Calculated properties

Compound	System	Theory	Remark	Result
the gas-phase protolysis ReF6 + HN(CH3)2 → Re(N(CH3)2)F5 + HF	-	PBE0-D3(BJ)//ωB97X-D3(BJ)	the same calculation in ωB97M-V missed its lab check on transition metals' reaction enthalpies; strong spin-orbit coupling is left out	reaction enthalpy at 298 K -84.2 kJ/mol
gas-phase oxidative addition Rh(EtCp) + HI → RhH(EtCp)I	-	CCSD(T)//ωB97X-D3(BJ)	the same calculation in ωB97M-V missed its lab check on transition metals' reaction enthalpies	reaction enthalpy at 298 K -270.8 kJ/mol
gas-phase oxidative addition Rh(hfac)(CO)2 + SiH2Cl2 -> Rh(SiH2Cl)(hfac)Cl(CO)2 (hfac = hexafluoroacetylacetonate)	hfac: hexafluoroacetylacetonate	PBE0-D3(BJ)//ωB97X-D3(BJ)	the same calculation in ωB97M-V missed its lab check on transition metals' reaction enthalpies; a species has a lower, rearranged form	reaction enthalpy at 298 K 46.5 kJ/mol
oxidative addition reaction Rh(acac)(g) + HBr(g) → RhH(acac)Br(g)	acac: acetylacetonate	CCSD(T)//ωB97X-D3(BJ)	the same calculation in ωB97M-V missed its lab check on transition metals' reaction enthalpies; a ground state's spin is unsure	reaction enthalpy at 298 K -193.7 kJ/mol
gas-phase reaction MoOCl4 + SiF(OH)(OSiH3)2 → Mo(OSiF(OSiH3)2)(OH)Cl4	second reactant: a molecular model of a silanol beside a fluoride; surface modeled: silica	PBE0-D3(BJ)//ωB97X-D3(BJ)	not checked against measurements	reaction enthalpy at 298 K 20.2 kJ/mol
the gas-phase abstraction GeCl4 + GeH3 → GeCl3 + GeH3Cl	-	CCSD(T)//ωB97X-D3(BJ)	-	reaction enthalpy at 298 K -18.5 kJ/mol
protonolysis reaction W(CH3O)F5(g) + CH3OH(g) → W(CH3O)2F4(g) + HF(g)	-	PW6B95-D3(BJ)//ωB97X-D3(BJ)	the same calculation in ωB97M-V missed its lab check on transition metals' reaction enthalpies	reaction enthalpy at 298 K -8.7 kJ/mol
gas-phase ligand exchange Ir(acac)(CO)2 + TiCl4 → IrCl(CO)2 + Ti(acac)Cl3	acac: acetylacetonate	r2SCAN-D4//ωB97X-D3(BJ)	not checked against measurements	reaction enthalpy at 298 K 56.0 kJ/mol
formation of MoO2(GeH2Cl)Cl from MoO2Cl2 and GeH2 via gas-phase insertion	-	r2SCAN-D4//ωB97X-D3(BJ)	the same calculation in ωB97M-V missed its lab check on transition metals' reaction enthalpies	reaction enthalpy at 298 K -138.4 kJ/mol
gas-phase ligand exchange MgCp2 + AlH3 → MgHCp + AlH2Cp	-	CCSD(T)//ωB97X-D3(BJ)	not checked against measurements	reaction enthalpy at 298 K 81.4 kJ/mol
gas-phase ligand-exchange reaction MoO(CH3)Cl3 + Al(CH3)3 → MoO(CH3)2Cl2 + Al(CH3)2Cl	-	r2SCAN-D4//ωB97X-D3(BJ)	not checked against measurements	reaction enthalpy at 298 K -62.1 kJ/mol
the gas-phase ligand exchange Ir(CH2CHCH2)(CO)3 + SiH3N(CH3)2 → Ir(N(CH3)2)(CO)3 + SiH3CH2CHCH2	-	PW6B95-D3(BJ)//ωB97X-D3(BJ)	not checked against measurements	reaction enthalpy at 298 K 79.8 kJ/mol
the gas-phase oxidative addition Pt(CH3)2(CO)2 + GeH4 → PtH(GeH3)(CH3)2(CO)2	-	r2SCAN-D4//ωB97X-D3(BJ)	the same calculation in ωB97M-V missed its lab check on transition metals' reaction enthalpies	reaction enthalpy at 298 K 25.9 kJ/mol
gas-phase silyl group transfer between IrCl(CO)3 and Si2Cl6 producing Ir(SiCl3)(CO)3 and SiCl4	-	r2SCAN-D4//ωB97X-D3(BJ)	not checked against measurements	reaction enthalpy at 298 K -67.4 kJ/mol
protonolysis reaction NiCl2(g) + HBr(g) → NiBrCl(g) + HCl(g)	-	PBE0-D3(BJ)//ωB97X-D3(BJ)	the same calculation in ωB97M-V missed its lab check on transition metals' reaction enthalpies	reaction enthalpy at 298 K -14.5 kJ/mol
Ga(C2H4)(C2H5)2 + CH4 abstraction channel of the gas-phase Ga(C2H5)3 + CH3 reaction	-	PBE0-D3(BJ)//ωB97X-D3(BJ)	-	reaction enthalpy at 298 K -67.1 kJ/mol
the gas-phase oxidative addition RhCp(CO) + SiHCl3 → RhH(SiCl3)Cp(CO)	-	PBE0-D3(BJ)//ωB97X-D3(BJ)	the same calculation in ωB97M-V missed its lab check on transition metals' reaction enthalpies	reaction enthalpy at 298 K -240.2 kJ/mol
gas-phase silylation Cu(iPr-amd) + Si2Cl6 → Cu(SiCl3) + SiCl3N(C(CH3)(NCH(CH3)2))(CH(CH3)2)	iPr-amd: N,N'-diisopropylacetamidinate	PBE0-D3(BJ)//ωB97X-D3(BJ)	not checked against measurements	reaction enthalpy at 298 K -100.8 kJ/mol
the gas-phase protolysis MoCp2Cl2 + HCOOH → Mo(HCOO)CpCl2 + CpH	-	PW6B95-D3(BJ)//ωB97X-D3(BJ)	the same calculation in ωB97M-V missed its lab check on transition metals' reaction enthalpies	reaction enthalpy at 298 K 59.6 kJ/mol
the gas-phase oxidative addition Rh(Me-amd)(CO) + HF → RhH(Me-amd)F(CO)	Me-amd: N,N'-dimethylacetamidinate	r2SCAN-D4//ωB97X-D3(BJ)	the same calculation in ωB97M-V missed its lab check on transition metals' reaction enthalpies	reaction enthalpy at 298 K -90.4 kJ/mol
gas-phase ligand exchange Al(CH3CH(CH3)O)(CH3)2 + In(CH3)3 → Al(CH3)3 + In(CH3CH(CH3)O)(CH3)2	-	ωB97M-V//ωB97X-D3(BJ)	not checked against measurements	reaction enthalpy at 298 K 75.7 kJ/mol; Gibbs energy of reaction at 100 °C and 1 bar 82.6 kJ/mol; Gibbs energy of reaction at 200 °C and 1 bar 84.3 kJ/mol; Gibbs energy of reaction at 300 °C and 1 bar 85.9 kJ/mol; Gibbs energy of reaction at 400 °C and 1 bar 87.6 kJ/mol
gas-phase ligand-exchange reaction Hf(CH3)3F + Al(CH3)3 → Hf(CH3)4 + Al(CH3)2F	-	r2SCAN-D4//ωB97X-D3(BJ)	not checked against measurements	reaction enthalpy at 298 K 39.4 kJ/mol
gas-phase ligand-exchange reaction MoO(CH3)3Cl + Al(CH3)3 → MoO(CH3)4 + Al(CH3)2Cl	-	PW6B95-D3(BJ)//ωB97X-D3(BJ)	not checked against measurements	reaction enthalpy at 298 K 5.3 kJ/mol
gas-phase reaction Mo(CO)5 + Si(NH2)4 → MoH(NHSi(NH2)3)(CO)5	second reactant: a molecular model of an amino group; surface modeled: silicon nitride	PBE0-D3(BJ)//ωB97X-D3(BJ)	not checked against measurements; the pair has a much lower bound form, so the molecule may stay on the site instead; the path may end in a higher isomer of the product	reaction enthalpy at 298 K 42.2 kJ/mol
protonolysis reaction SiHBr3(g) + H2(g) → SiH2Br2(g) + HBr(g)	-	ωB97M-V//ωB97X-D3(BJ)	-	reaction enthalpy at 298 K 73.3 kJ/mol; Gibbs energy of reaction at 100 °C and 1 bar 61.9 kJ/mol; Gibbs energy of reaction at 200 °C and 1 bar 59.0 kJ/mol; Gibbs energy of reaction at 300 °C and 1 bar 56.3 kJ/mol; Gibbs energy of reaction at 400 °C and 1 bar 53.7 kJ/mol
gas-phase silylation Co(acac)2 + Si2H6 → Co(SiH3)(acac) + SiH3OC(CH3)(CHC(CH3)(O))	acac: acetylacetonate	ωB97M-V//ωB97X-D3(BJ)	not checked against measurements	reaction enthalpy at 298 K 126.8 kJ/mol; Gibbs energy of reaction at 100 °C and 1 bar 111.4 kJ/mol; Gibbs energy of reaction at 200 °C and 1 bar 107.6 kJ/mol; Gibbs energy of reaction at 300 °C and 1 bar 103.9 kJ/mol; Gibbs energy of reaction at 400 °C and 1 bar 100.3 kJ/mol
gas-phase reaction InCp + CH3OH = In(CH3O) + CpH	-	r2SCAN-D4//ωB97X-D3(BJ)	-	reaction enthalpy at 298 K 70.4 kJ/mol
vapor-phase ligand redistribution TaI5 + Al(N(CH3)2)3 → Ta(N(CH3)2)I4 + Al(N(CH3)2)2I	-	PW6B95-D3(BJ)//ωB97X-D3(BJ)	not checked against measurements	reaction enthalpy at 298 K -74.3 kJ/mol
the gas-phase protolysis RuOF3I + HI → RuOF2I2 + HF	-	PBE0-D3(BJ)//ωB97X-D3(BJ)	the same calculation in ωB97M-V missed its lab check on transition metals' reaction enthalpies	reaction enthalpy at 298 K -85.3 kJ/mol
gas-phase ligand-exchange reaction MoO2(C2H5)Cl + Zn(C2H5)2 → MoO2(C2H5)2 + Zn(C2H5)Cl	-	PBE0-D3(BJ)//ωB97X-D3(BJ)	not checked against measurements	reaction enthalpy at 298 K -28.1 kJ/mol
protonolysis reaction Sn(CH3)4(g) + HCOOH(g) → Sn(HCOO)(CH3)3(g) + CH4(g)	-	CCSD(T)//ωB97X-D3(BJ)	-	reaction enthalpy at 298 K -93.9 kJ/mol
the gas-phase oxidative addition IrH(CO)3 + Si2H6 → IrH(SiH3)2(CO)3	-	CCSD(T)//ωB97X-D3(BJ)	the same calculation in ωB97M-V missed its lab check on transition metals' reaction enthalpies	reaction enthalpy at 298 K -156.3 kJ/mol